crystal	system	method	remark	passivation reaction energy (negative if exothermic) exchanging atoms with H2 molecules and N2 molecules at a Fermi level at mid-gap of Si [eV]	passivation reaction energy (negative if exothermic) from NH3 (Fermi level at mid-gap of Si) [eV]
O vacancy with added H and NH2 near the interface of SiO2 on Si(001) (model 2)	0.8 Å into the Si from interface 1	hybrid DFT (HSE06)	one site in one model; a lower structure may be missing; not checked against measurements	-0.70	0.41